With DD-PBE0 on HSE06 geometries, we obtain for a defect pair of substitutional Mn on the Ga site and the Ga vacancy (Mn_Ga–V_Ga) in wurtzite gallium mononitride (space group P63mc) (charge +2, spin 5/2, about Cs symmetry, nucleus: Ga with 4 N at 1.93 to 1.94 Å, 5.57 Å from the atom with the most spin, mean of 2 alike) (remark: a state with opposed spins is lower; the ground state is unsure) a ⁶⁹Ga nuclear quadrupole coupling eQV_zz/h of 11.7 MHz and an atomic spin population (Voronoi partitioning) of -0.004 electrons.